First-principles data

compound; symmetry; method; electronic density of states near the Fermi level (within about 0.2 eV) [states/eV per atom]
HfCuSiAs; P4/nmm, tetragonal; SOGGA; 0.175